Calculated properties

According to r2SCAN, O-doped Cu Σ5 (210)[001] symmetric tilt grain boundary (fcc) (one solute atom per 0.86 nm²) (remark: only its sign was checked against measurements) has a solute-induced change in the work of separation per solute atom in the Rice-Wang model, solute staying where cleavage leaves it (negative = embrittling) of -0.95 eV and a ΔW$_{sep}$ (solute at its as-cleaved surface site) of -0.18 J/m2.